Computed values

| compound | space group | functional | density of states N(E) averaged over approximately EF ± 0.2 eV [states/eV per atom] | avg. Fermi velocity vF [10⁵ m/s] |
|---|---|---|---|---|
| ZrWN2 | R-3m | SCAN | 0.417 | 6.544 |